When Sr2Rh2Ru (Immm, orthorhombic) is calculated with DFT (PBEsol), the E_form is 0.03 eV/atom.
When SrTa4O11 (P6322) (at 8 GPa) is calculated with DFT (r2SCAN), the calculated smallest direct gap is 4.306 eV.
When a two-dimensional crystal of ZnI2 is calculated with DFT (LDA), the E_vac − E_CBM is 4.23 eV.
We ran SG4 on ordered Sc0.25In0.75N (P-43m, cubic) and found that its K0 is 139 GPa.
When Ca2C3 (Pnnm) is calculated with hybrid DFT (HSE06) (remark: doubtful), the average electron effective mass is 0.66 m₀.
We ran DFT (PBEsol) on Ca2FeMoO6 (P4/mmm) (remark: doubtful) and found that its calculated bandgap is 0.00 eV.
When GeSi4C (Imm2, orthorhombic) (+2.4% strain applied along the [010] axis) is calculated with rev-vdW-DF2, the electronic DOS in a window of about ±0.2 eV centered on the Fermi energy is 0.029 states/eV per atom.
We ran PET-OMAD-S (machine-learned potential) on HfTa2Si2C5 (R3m, rhombohedral) and found that its K0 is 192 GPa.
We ran DFT (r2SCAN) on Mn2Ta2CSi2 (I4/mmm, tetragonal) (remark: doubtful) and found that its atomic volume is 12.8 Å^3/atom.
When Ba2Pb2Sb2O (I4/mmm, tetragonal) is calculated with SevenNet-l3i5 (machine-learned potential), the single-crystal elastic constant C44 is 10.20 GPa, the νH is 0.350, the isotropic aggregate VP is 2.767 km s⁻¹, the isotropic aggregate VS is 1.328 km s⁻¹ and the θD from elastic constants is 140.3 K.
When YHfPt6 (P4/mmm, tetragonal) is calculated with HISS, the calculated bandgap is 0.00 eV.
When Ba2BiBr (R-3m, rhombohedral) ((0001) plane strained biaxially by -2%) is calculated with PET-OMat-S (machine-learned potential), the strain energy per atom is 4.541 meV per atom and the mean biaxial stress (tension positive) is -0.808 GPa.